First-principles data

LaCoBN (space group P4/nmm) / HSE06 (remark: doubtful: it includes the strain energy of another functional's geometry) / E<sub>f</sub> -0.86 eV/atom
AsS<sub>3</sub>Sc (space group R3c) / r²SCAN / E<sub>f</sub> -1.13 eV/atom
BaHfO<sub>8</sub>Sb<sub>2</sub> (space group C2/m) / WC (remark: doubtful: it includes the strain energy of another functional's geometry) / E<sub>f</sub> -2.10 eV/atom
Ba<sub>2</sub>CuSe<sub>3</sub> (space group Immm) / MACE-MPA-0 (machine-learned potential) / E<sub>f</sub> -1.37 eV/atom